Within r²SCAN+D3(BJ), a sheet of CdZnCl4 (on the lattice of MgZnCl4) is found to have an ionization potential of 7.97 eV.